ordered Si0.75Ge0.25O2 (Cc)
functional: HSE06
remark: doubtful: it includes the strain energy of another functional's geometry
mixing energy relative to SiO2 and GeO2 in the C2/c structure: 4.814 meV per atom

Si2GeO6 (Cc)
functional: MACE-MPA-0 (machine-learned potential)
mixing energy relative to SiO2 and GeO2 in the C2/c structure: 7.843 meV per atom